Simulation summary

Formula & Symmetry & Case & Method & Formation energy [eV] \\
\hline
ordered ZnS$_{0.625}$Se$_{0.25}$Te$_{0.125}$ & P3m1 & neutral missing Se atom (site 1 of 2), 48 atoms per supercell, pure elements as reference & DFT (r2SCAN) & 3.84 \\